DFT results

1. R8 Si [R-3], (11-20) surface, 11.7 Å film, hydrogen-capped: PBEsol surface formation energy with respect to the bulk and H2 molecules 0.171 J/m²
2. wurtzite SiC, (10-10)-oriented surface, 13.3 Å layer with hydrogen surface passivation: r²SCAN surface formation energy with respect to the bulk and H2 molecules 0.009 J/m²